[RPBE//rev-vdW-DF2] dissociation of adsorbed MoO2F2 into adsorbed MoO2F and F on Mo(111) (remark: no saddle, as the path falls straight to the products): energy of the proposed path's top above the adsorbed reactant = 0.26 eV, energy of the proposed path's top relative to the gas-phase reactant = -3.59 eV
[optB88-vdW//rev-vdW-DF2] reaction Ir(cyclo[CCH2CH2CHCHCH2CH2CH])(EtCp)* → Ir(EtCp)* + cyclo[CCH2CH2CHCHCH2CH2CH]* on Ir(111) (remark: the same calculation in rev-vdW-DF2 missed its lab check; no saddle was found on the path): energy of the proposed path's top above the adsorbed reactant = 1.33 eV